Task: estimate the r²SCAN with semicore states result for an In atom (bonded to 5 O at 2.06 to 2.34 Å) in amorphous InGaZnO4 (a-InGaZnO4) (defect-free, quenched sample 5) (remark: such values missed their lab check, which had only other elements; a learned potential made the glass).
Answer: C_Q(¹¹⁵In) 226 MHz

Task: estimate the LAK on r²SCAN geometries result for an In atom (bonded to 5 O; 3.40 Å from the defect) at interstitial H (charge -1; as H on metal; nearest metals In at 1.7 Å, In at 2.1 Å, Zn at 2.5 Å, In at 3.2 Å and In at 3.4 Å) in amorphous mixed oxide of indium, gallium and zinc in the atomic proportions 2:1:1 (remark: such values missed their lab check, which had only other elements; a learned potential made the glass; usually not the lowest form at this charge; includes a lasting rearrangement of the glass).
Answer: C_Q(¹¹⁵In) 121 MHz

Task: estimate the HSE06 on r²SCAN geometries result for an In atom (bonded to 5 O and 1 H; to 6 O without the defect; 2.32 Å from the defect) at an O vacancy holding one H (charge +1; as H on metal; the missing O was bonded to 2 In and 2 Ga; nearest metals Ga at 1.8 Å, Ga at 2.0 Å, In at 2.3 Å, In at 2.4 Å and Ga at 3.4 Å) in amorphous In-Ga-Zn oxide (In:Ga:Zn = 4:1:1) (remark: such values missed their lab check, which had only other elements; a learned potential made the glass).
Answer: C_Q(¹¹⁵In) 134 MHz

Task: estimate the HSE06 on r²SCAN geometries result for an In atom (bonded to 6 O; to 7 O without the defect; 2.60 Å from the defect) at an O vacancy (charge 0; the missing O was bonded to 4 In; nearest metals In at 1.7 Å, In at 2.3 Å, In at 2.6 Å, In at 2.7 Å and Ga at 3.4 Å) in amorphous mixed oxide of indium, gallium and zinc in the atomic proportions 10:1:1 (remark: such values missed their lab check, which had only other elements; a learned potential made the glass; it may ionize in a larger cell).
Answer: C_Q(¹¹⁵In) -154 MHz